When FeSi-type PdGa is calculated with PET-OMAD-S (machine-learned potential), the aggregate compressional wave velocity V_P is 4.562 km/s, the transverse sound velocity v_t of the polycrystalline aggregate is 2.237 km/s and the Debye temperature derived from elastic moduli is 306.7 K.
When Sr4Te3S (#221) is calculated with PBEsol, the aggregate compressional wave velocity V_P is 3.876 km/s, the transverse sound velocity v_t of the polycrystalline aggregate is 2.259 km/s and the Debye temperature derived from elastic moduli is 230.2 K.